Lu2Si2O7 [C2/m], (111) surface, ending in O over LuO, from the bulk band edges | HSE06 | electron affinity: 1.1 eV